Calculated properties

Q: What does ωB97M-V//ωB97X-D3(BJ) give for the gas-phase ligand exchange Nb(CH3)3Cl2 + SiH3N(CH3)2 → Nb(N(CH3)2)(CH3)2Cl2 + SiH3CH3?
A: The Eckart tunneling factor at the highest transition state (100 °C) is 1, the Eckart tunneling factor at the highest transition state (200 °C) is 1, the Eckart tunneling factor at the highest transition state (300 °C) is 1 and the Eckart tunneling factor at the highest transition state (400 °C) is 1.

Q: What does ωB97M-V//ωB97X-D3(BJ) give for Pt(CH₂CHCH₂)₂ + BH₃ → PtH(CH₂CHCH₂) + BH₂CH₂CHCH₂ (gas-phase ligand exchange)?
A: The Eckart tunneling factor at the highest transition state (100 °C) is 1, the Eckart tunneling factor at the highest transition state (200 °C) is 1, the Eckart tunneling factor at the highest transition state (300 °C) is 1 and the Eckart tunneling factor at the highest transition state (400 °C) is 1.

Task: estimate the ωB97M-V//ωB97X-D3(BJ) result for Ti(CH₃)Cl₃ + AlH(CH₃)₂ → TiHCl₃ + Al(CH₃)₃ (gas-phase ligand exchange).
Answer: Eckart tunneling factor at the highest transition state (100 °C) 1, Eckart tunneling factor at the highest transition state (200 °C) 1, Eckart tunneling factor at the highest transition state (300 °C) 1 and Eckart tunneling factor at the highest transition state (400 °C) 1

Task: estimate the ωB97M-V//ωB97X-D3(BJ) result for SiF₄ + SiH₂I₂ → SiF₃I + SiH₂FI (gas-phase ligand exchange).
Answer: Eckart tunneling factor at the highest transition state (100 °C) 1, Eckart tunneling factor at the highest transition state (200 °C) 1, Eckart tunneling factor at the highest transition state (300 °C) 1 and Eckart tunneling factor at the highest transition state (400 °C) 1

Task: estimate the ωB97M-V//ωB97X-D3(BJ) result for the gas-phase ligand exchange VCl4 + Si2H6 → VHCl3 + SiH3SiH2Cl.
Answer: Eckart tunneling factor at the highest transition state (100 °C) 1, Eckart tunneling factor at the highest transition state (200 °C) 1, Eckart tunneling factor at the highest transition state (300 °C) 1 and Eckart tunneling factor at the highest transition state (400 °C) 1

Q: What does ωB97M-V//ωB97X-D3(BJ) give for the gas-phase ligand exchange SnCl2 + SiF4 → SnClF + SiClF3?
A: The Eckart tunneling factor at the highest transition state (100 °C) is 1, the Eckart tunneling factor at the highest transition state (200 °C) is 1, the Eckart tunneling factor at the highest transition state (300 °C) is 1 and the Eckart tunneling factor at the highest transition state (400 °C) is 1.

Task: estimate the ωB97M-V//ωB97X-D3(BJ) result for the gas-phase abstraction Rh(EtCp)(CO)2 + CH₃ → Rh(cyclo[C(CHCH₃)CHCHCHCH])(CO)₂ + CH₄.
Answer: Eckart tunneling factor at the highest transition state (100 °C) 6.1, Eckart tunneling factor at the highest transition state (200 °C) 2.9, Eckart tunneling factor at the highest transition state (300 °C) 2 and Eckart tunneling factor at the highest transition state (400 °C) 1.7

Q: What does ωB97M-V//ωB97X-D3(BJ) give for the homogeneous gas-phase protolytic reaction between WH₂Br₃ and H₂ producing WH₃Br₂ and HBr?
A: The Eckart tunneling factor at the highest transition state (100 °C) is 1.1, the Eckart tunneling factor at the highest transition state (200 °C) is 1.1, the Eckart tunneling factor at the highest transition state (300 °C) is 1.1 and the Eckart tunneling factor at the highest transition state (400 °C) is 1.

Task: estimate the ωB97M-V//ωB97X-D3(BJ) result for the gas-phase ligand exchange Al(CH3CH(CH3)O)(CH3)2 + SiCl(CH3)3 → Al(CH3)2Cl + Si(CH3)3(OCH(CH3)2).
Answer: Eckart tunneling factor at the highest transition state (100 °C) 1, Eckart tunneling factor at the highest transition state (200 °C) 1, Eckart tunneling factor at the highest transition state (300 °C) 1 and Eckart tunneling factor at the highest transition state (400 °C) 1

Task: estimate the ωB97M-V//ωB97X-D3(BJ) result for H + IrH(PF₃)₄ → H₂ + Ir(PF₃)₄ (abstraction, gas phase).
Answer: Eckart tunneling factor at the highest transition state (100 °C) 1.2, Eckart tunneling factor at the highest transition state (200 °C) 1.1, Eckart tunneling factor at the highest transition state (300 °C) 1.1 and Eckart tunneling factor at the highest transition state (400 °C) 1.1

Task: estimate the ωB97M-V//ωB97X-D3(BJ) result for the gas-phase oxidative addition Mo(CH2CHCHCH2)2 + Si2H6 → Mo(CH2CHCHCH2)2(SiH3)2.
Answer: Eckart tunneling factor at the highest transition state (100 °C, triplet path) 1.4, Eckart tunneling factor at the highest transition state (200 °C, triplet path) 1.2, Eckart tunneling factor at the highest transition state (300 °C, triplet path) 1.2 and Eckart tunneling factor at the highest transition state (400 °C, triplet path) 1.1

Q: What does ωB97M-V//ωB97X-D3(BJ) give for the homogeneous gas-phase protolytic reaction between B(CH₃)₂(OH) and H₂O producing B(CH₃)(OH)₂ and CH₄?
A: The Eckart tunneling factor at the highest transition state (100 °C) is 5, the Eckart tunneling factor at the highest transition state (200 °C) is 2.4, the Eckart tunneling factor at the highest transition state (300 °C) is 1.8 and the Eckart tunneling factor at the highest transition state (400 °C) is 1.5.